Simulation summary

## amorphous InGaZnO4 with a low mass density of 4.75 g cm⁻³, O atom (bonded to 2 Ga and 1 Zn; 3.34 Å from the defect) at interstitial H (charge -1; as a hydroxyl; nearest metals Ga at 2.4 Å, Zn at 2.7 Å, In at 2.7 Å, In at 2.9 Å and Ga at 2.9 Å)
r²SCAN results
remark: not checked against measurements; a learned potential made the glass; it may ionize in a larger cell; metals trap two of the electrons, and in HSE06 such forms are almost never as stable as charge +1; without the cell's charged background, about 0.2 eV higher per unit of positive charge; with the core hole its sign may differ
initial-state O 1s core-level binding energy shift relative to the O average in the defect-free film: 0.12 eV
initial-state ΔBE(O 1s) vs. the same atom without the defect: -0.02 eV